Task: estimate the r2SCAN result for CoNi4GeTe2 [R3m].
Answer: shear modulus 35 GPa and Young's modulus 93 GPa